Computed values

Sc2Pt3Al9 (C2/c) by r²SCAN → magnitude of the Sc spin magnetic moment with spin-orbit coupling 0.29 Bohr magnetons, total spin magnetic moment with spin-orbit coupling 1.03 μB per formula unit